First-principles data

compound  space group  method  result
CuAu₆In₂  P4₂/mnm  r2SCAN  3d orbital population per Cu atom (occupied states) 9.8; band center ε_3d − EF of occupied Cu states -2.71 eV; 5d orbital population per Au atom (occupied states) 9.7; band center ε_5d − EF of occupied Au states -4.86 eV; 5s orbital population per In atom (occupied states) 1.3; band center ε_5s − EF of occupied In states -6.50 eV
C₁₀H₁₂N₂O₁₁S₂U  P1̄  r2SCAN+rVV10  2p orbital population per N atom (occupied states) 3.5; DOS-weighted average of E − E_VBM over occupied N 2p states -6.31 eV; 1s orbital population per H atom (occupied states) 0.6; DOS-weighted average of E − E_VBM over occupied H 1s states -6.03 eV; 6d orbital population per U atom (occupied states) 1.7; DOS-weighted average of E − E_VBM over occupied U 6d states -3.75 eV
AgTiO(AsO₄)  C2/c  r2SCAN  4d orbital population per Ag atom (occupied states) 9.9; DOS-weighted average of E − E_VBM over occupied Ag 4d states -1.13 eV; 3d orbital population per Ti atom (occupied states) 1.9; DOS-weighted average of E − E_VBM over occupied Ti 3d states -4.24 eV; 4s orbital population per As atom (occupied states) 0.5; DOS-weighted average of E − E_VBM over occupied As 4s states -9.83 eV
Y₂Pt₃AgSi₄  P4̄m2  r2SCAN  3p orbital population per Si atom (occupied states) 3.0; band center ε_3p − EF of occupied Si states -4.08 eV
K₃MnO₃  P2₁/c  r2SCAN+U  3p orbital population per K atom (occupied states) 5.9; DOS-weighted average of E − E_VBM over occupied K 3p states -13.44 eV; 3d orbital population per Mn atom (occupied states) 5.0; DOS-weighted average of E − E_VBM over occupied Mn 3d states -3.08 eV; 2p orbital population per O atom (occupied states) 5.2; DOS-weighted average of E − E_VBM over occupied O 2p states -2.15 eV
Ba₂Mg₄SnGe₃  P4̄m2  r2SCAN  5p orbital population per Ba atom (occupied states) 6.0; band center ε_5p − EF of occupied Ba states -13.72 eV; 5s orbital population per Sn atom (occupied states) 1.7; band center ε_5s − EF of occupied Sn states -7.21 eV; 5p orbital population per Sn atom (occupied states) 3.5; band center ε_5p − EF of occupied Sn states -2.22 eV
AcFeTeO6  P-31c  r2SCAN+U  5s orbital population per Te atom (occupied states) 0.7; DOS-weighted average of E − E_VBM over occupied Te 5s states -9.22 eV; 5p orbital population per Te atom (occupied states) 1.2; DOS-weighted average of E − E_VBM over occupied Te 5p states -5.30 eV; 2p orbital population per O atom (occupied states) 4.9; DOS-weighted average of E − E_VBM over occupied O 2p states -2.53 eV
Mg₅Rh₂AgIn₂  P4/mbm  r2SCAN  5p orbital population per In atom (occupied states) 2.9; band center ε_5p − EF of occupied In states -2.83 eV
NbV₂Ga₂  C2/m  r2SCAN  4p orbital population per Ga atom (occupied states) 2.3; band center ε_4p − EF of occupied Ga states -3.01 eV
Ba₃SrRe₂N₆  P3̄m1  r2SCAN  5p orbital population per Ba atom (occupied states) 6.0; DOS-weighted average of E − E_VBM over occupied Ba 5p states -12.47 eV; 5d orbital population per Re atom (occupied states) 4.7; DOS-weighted average of E − E_VBM over occupied Re 5d states -3.13 eV; 2p orbital population per N atom (occupied states) 4.3; DOS-weighted average of E − E_VBM over occupied N 2p states -2.30 eV
WMoRuRh  Pmmm  r2SCAN  4d orbital population per Rh atom (occupied states) 8.1; band center ε_4d − EF of occupied Rh states -3.17 eV
RbLaGe(CN2)4  I-4  r2SCAN  2p orbital population per N atom (occupied states) 3.9; DOS-weighted average of E − E_VBM over occupied N 2p states -3.00 eV
C7H3AsF8N4S3  P-1  r2SCAN+rVV10  2p orbital population per F atom (occupied states) 5.5; DOS-weighted average of E − E_VBM over occupied F 2p states -4.79 eV
TaPtTe₂  P2₁/c  r2SCAN+rVV10  5d orbital population per Pt atom (occupied states) 8.8; band center ε_5d − EF of occupied Pt states -4.42 eV; 5d orbital population per Ta atom (occupied states) 4.1; band center ε_5d − EF of occupied Ta states -3.04 eV; 5s orbital population per Te atom (occupied states) 1.8; band center ε_5s − EF of occupied Te states -12.03 eV
Ta₃Nb₂Mo  P2₁/m  r2SCAN  5d orbital population per Ta atom (occupied states) 3.9; band center ε_5d − EF of occupied Ta states -1.88 eV; 4d orbital population per Nb atom (occupied states) 4.3; band center ε_4d − EF of occupied Nb states -1.72 eV; 4d orbital population per Mo atom (occupied states) 5.3; band center ε_4d − EF of occupied Mo states -1.99 eV
CsBiNb2O7  Pmc21  r2SCAN  4d orbital population per Nb atom (occupied states) 2.6; DOS-weighted average of E − E_VBM over occupied Nb 4d states -3.37 eV; 2p orbital population per O atom (occupied states) 4.9; DOS-weighted average of E − E_VBM over occupied O 2p states -2.13 eV